Computed values

## LaRhH6 in R-3m
r²SCAN results
c13: 38.58 GPa
c33: 110.0 GPa
c44: 38.85 GPa
Poisson's ratio (Hill): 0.237
longitudinal wave velocity of the polycrystalline aggregate: 4.835 km/s
polycrystalline transverse sound velocity: 2.838 km/s

## Ag3Pt in I4/mmm, no. 139
GGA-PBEsol results
c13: 142.0 GPa
c33: 181.4 GPa
c44: 70.49 GPa
Poisson's ratio (Hill): 0.370
longitudinal wave velocity of the polycrystalline aggregate: 3.985 km/s
polycrystalline transverse sound velocity: 1.812 km/s

## Al4C2SSe in I-4, no. 82
SOGGA results
c13: 89.70 GPa
c33: 157.0 GPa
c44: 89.33 GPa
Poisson's ratio (Hill): 0.267
longitudinal wave velocity of the polycrystalline aggregate: 7.814 km/s
polycrystalline transverse sound velocity: 4.403 km/s

## WFeIr2 in P4/mmm, on the lattice of NbFeIr2
GGA-PBEsol results
c13: 217.4 GPa
c33: 526.7 GPa
c44: 239.8 GPa
largest on-site spin moment: 0.000 Bohr magnetons
Poisson's ratio (Hill): 0.233
longitudinal wave velocity of the polycrystalline aggregate: 5.512 km/s

## AuRh6Cr in P4/mmm, no. 123
GGA-PBEsol results
c13: 192.5 GPa
c33: 405.3 GPa
c44: 158.6 GPa
largest on-site spin moment: 0.698 Bohr magnetons
Poisson's ratio (Hill): 0.277
longitudinal wave velocity of the polycrystalline aggregate: 5.896 km/s

## NiAgCo4 in P-6m2, no. 187
GGA-PBEsol results
c13: 113.2 GPa
c33: 345.9 GPa
c44: 62.92 GPa
largest on-site spin moment: 1.736 Bohr magnetons
Poisson's ratio (Hill): 0.314
longitudinal wave velocity of the polycrystalline aggregate: 5.709 km/s

## AlInCaF6 in P312, no. 149
r²SCAN results
c13: 24.01 GPa
c33: 30.81 GPa
c44: 9.83 GPa
Poisson's ratio (Hill): 0.386
longitudinal wave velocity of the polycrystalline aggregate: 3.870 km/s
polycrystalline transverse sound velocity: 1.668 km/s

## Cs2SCl4Br2 in I4/mmm, no. 139
DFT-LDA results
c13: 22.74 GPa
c33: 36.43 GPa
c44: 18.13 GPa
Poisson's ratio (Hill): 0.292
longitudinal wave velocity of the polycrystalline aggregate: 3.298 km/s
polycrystalline transverse sound velocity: 1.788 km/s

## Yb2H3Br in P-3m1
r²SCAN results
c13: 20.86 GPa
c33: 104.9 GPa
c44: 38.36 GPa
Poisson's ratio (Hill): 0.213
longitudinal wave velocity of the polycrystalline aggregate: 3.504 km/s
polycrystalline transverse sound velocity: 2.115 km/s

## ScTi2N in R-3m, no. 166
r²SCAN results
c13: 48.19 GPa
c33: 261.0 GPa
c44: 31.57 GPa
Poisson's ratio (Hill): 0.288
longitudinal wave velocity of the polycrystalline aggregate: 6.938 km/s
polycrystalline transverse sound velocity: 3.783 km/s

## gamma-titanium aluminide
r²SCAN results
c13: 88.56 GPa
c33: 183.7 GPa
c44: 123.9 GPa
Poisson's ratio (Hill): 0.238
longitudinal wave velocity of the polycrystalline aggregate: 7.599 km/s
polycrystalline transverse sound velocity: 4.453 km/s
lab value: TiAl (γ, P4/mmm): Poisson's ratio = 0.238

## Al2Co8MoW in P3m1, no. 156
GGA-PBEsol results
c13: 159.6 GPa
c33: 431.5 GPa
c44: 65.03 GPa
largest on-site spin moment: 0.545 Bohr magnetons
Poisson's ratio (Hill): 0.326
longitudinal wave velocity of the polycrystalline aggregate: 6.287 km/s

## CdMg2ZnS4 in P3m1
GGA-PBEsol results
c13: 44.59 GPa
c33: 106.7 GPa
c44: 16.61 GPa
Poisson's ratio (Hill): 0.357
longitudinal wave velocity of the polycrystalline aggregate: 5.199 km/s
polycrystalline transverse sound velocity: 2.451 km/s

## V2Er in P6/mmm, no. 191
GGA-PBEsol results
c13: 66.63 GPa
c33: 142.2 GPa
c44: 24.64 GPa
largest on-site spin moment: 2.546 Bohr magnetons
Poisson's ratio (Hill): 0.360
longitudinal wave velocity of the polycrystalline aggregate: 4.104 km/s

## TlRh2Nb2Sb in I-42d, no. 122
r²SCAN results
c13: 125.5 GPa
c33: 247.1 GPa
c44: 63.64 GPa
Poisson's ratio (Hill): 0.333
longitudinal wave velocity of the polycrystalline aggregate: 4.971 km/s
polycrystalline transverse sound velocity: 2.490 km/s

## Ti2Al2BaO8 in P-3, no. 147
r²SCAN results
c13: 52.78 GPa
c33: 101.9 GPa
c44: 24.40 GPa
Poisson's ratio (Hill): 0.334
longitudinal wave velocity of the polycrystalline aggregate: 5.998 km/s
polycrystalline transverse sound velocity: 2.995 km/s

## TaZnAl2 in I4/mmm
HSE results
c13: 61.67 GPa
c33: 290.5 GPa
c44: 107.3 GPa
Poisson's ratio (Hill): 0.217
longitudinal wave velocity of the polycrystalline aggregate: 5.816 km/s
polycrystalline transverse sound velocity: 3.498 km/s

## ZnPdY2 in P4/mmm, no. 123
GGA-PBEsol results
c13: 57.44 GPa
c33: 113.0 GPa
c44: 35.99 GPa
Poisson's ratio (Hill): 0.308
longitudinal wave velocity of the polycrystalline aggregate: 4.322 km/s
polycrystalline transverse sound velocity: 2.277 km/s

## FeHfBC in P4/nmm, no. 129
GGA-PBEsol results
remark: not the ground state
c13: 126.9 GPa
c33: 491.8 GPa
c44: 116.8 GPa
largest on-site spin moment: 1.375 Bohr magnetons
magnetocrystalline anisotropy energy (MAE, easy axis positive): 0.046 meV per atom
Ku: 0.721 MJ/m³

## BaAg2Ga in R-3m
vdW-DF-C09 results
c13: 28.76 GPa
c33: 72.42 GPa
c44: 14.80 GPa
Poisson's ratio (Hill): 0.316
longitudinal wave velocity of the polycrystalline aggregate: 3.375 km/s
polycrystalline transverse sound velocity: 1.750 km/s

## NbS2H in R3m, no. 160
DFT-LDA results
c13: 12.62 GPa
c33: 51.18 GPa
c44: 19.42 GPa
Poisson's ratio (Hill): 0.224

## Sr2PI in R-3m, on the lattice of Sr2AsI
HSE results
c13: 12.53 GPa
c33: 39.85 GPa
c44: 13.57 GPa
Poisson's ratio (Hill): 0.225
longitudinal wave velocity of the polycrystalline aggregate: 3.527 km/s
polycrystalline transverse sound velocity: 2.100 km/s

## ZrTaNb in P3m1
GGA-PBEsol results
c13: 115.4 GPa
c33: 213.0 GPa
c44: 46.00 GPa
Poisson's ratio (Hill): 0.387
longitudinal wave velocity of the polycrystalline aggregate: 4.336 km/s
polycrystalline transverse sound velocity: 1.862 km/s

## Sn2AuCo in P-3m1, no. 164
vdW-DF results
c13: 56.13 GPa
c33: 152.0 GPa
c44: 38.79 GPa
Poisson's ratio (Hill): 0.329
longitudinal wave velocity of the polycrystalline aggregate: 3.613 km/s
polycrystalline transverse sound velocity: 1.825 km/s